First-principles data

SrPdZn2 [R3m] by TM -> electronic density of states near the Fermi level (within about 0.2 eV) 0.493 states/eV per atom, mean magnitude of the group velocity on the Fermi surface 6.558 10⁵ m/s
Y2PtPdP2 [P-6m2] by r²SCAN -> electronic density of states near the Fermi level (within about 0.2 eV) 0.359 states/eV per atom
Ti2ZnN [P63/mmc] by TM -> electronic density of states near the Fermi level (within about 0.2 eV) 0.542 states/eV per atom
CuPtSn8 [C222] by HSE06 -> electronic density of states near the Fermi level (within about 0.2 eV) 0.337 states/eV per atom
TiNbNi [Fmmm] by HSE12+SOC -> electronic density of states near the Fermi level (within about 0.2 eV) 0.550 states/eV per atom
AgAs3 [R-3m] by PBEsol -> electronic density of states near the Fermi level (within about 0.2 eV) 0.462 states/eV per atom, mean magnitude of the group velocity on the Fermi surface 9.283 10⁵ m/s
Rh2CuAl [Fm-3m] by HSEsol -> electronic density of states near the Fermi level (within about 0.2 eV) 0.471 states/eV per atom, mean magnitude of the group velocity on the Fermi surface 7.113 10⁵ m/s
Ti3TaIn2 [P4/mmm], pressure: 7.5 GPa by LDA (VWN) -> electronic density of states near the Fermi level (within about 0.2 eV) 0.696 states/eV per atom
Ni2Co3Pd [P-6m2], (11-20) plane strained biaxially by -1.5%, remaining dimensions unchanged by r2SCAN+rVV10 -> electronic density of states near the Fermi level (within about 0.2 eV) 0.890 states/eV per atom, spin polarisation of the electronic states near the Fermi level -68.91 %, maximum local spin moment 2.005 μB, strain energy per atom 8.136 meV/atom, avg. in-plane stress (+ = tension) -8.104 GPa
La2PtPdP2 [P-6m2] by HSE06 -> electronic density of states near the Fermi level (within about 0.2 eV) 0.198 states/eV per atom
ZrAlSe [P4/nmm] by r²SCAN -> electronic density of states near the Fermi level (within about 0.2 eV) 0.457 states/eV per atom, isotropically averaged Drude plasma energy 4.208 eV, basal-plane Drude plasma energy ħω_p 5.045 eV, intraband plasma energy for polarisation parallel to the c axis 1.484 eV, direction-averaged ρλ 18.74 10⁻¹⁶ Ω m², basal-plane ρλ 13.83 10⁻¹⁶ Ω m²
Ti2TaAl3 [Pmmm] by HSE12s -> electronic density of states near the Fermi level (within about 0.2 eV) 0.460 states/eV per atom, Hill shear modulus 89.67 GPa, modulus of elasticity (Hill average) 220.9 GPa, Poisson's ratio from the Hill-averaged bulk and shear moduli 0.232, longitudinal wave velocity of the polycrystalline aggregate 6.481 km s⁻¹, speed of sound (shear waves, polycrystal) 3.830 km s⁻¹
InSn [I41/amd] by PBEsol -> electronic density of states near the Fermi level (within about 0.2 eV) 0.484 states/eV per atom, mean magnitude of the group velocity on the Fermi surface 11.86 10⁵ m/s, isotropically averaged Drude plasma energy 9.514 eV, basal-plane Drude plasma energy ħω_p 9.169 eV, intraband plasma energy for polarisation parallel to the c axis 10.17 eV, direction-averaged ρλ 7.596 10⁻¹⁶ Ω m²
SiB [R3m] by HSE06 -> electronic density of states near the Fermi level (within about 0.2 eV) 0.193 states/eV per atom, mean magnitude of the group velocity on the Fermi surface 14.28 10⁵ m/s
AuCu2SbS4 [I-42m], ε_[001] = -1%, uniaxial by r2SCAN+SOC -> electronic density of states near the Fermi level (within about 0.2 eV) 0.087 states/eV per atom
YIrP [P-62m] by HSE06 -> electronic density of states near the Fermi level (within about 0.2 eV) 0.308 states/eV per atom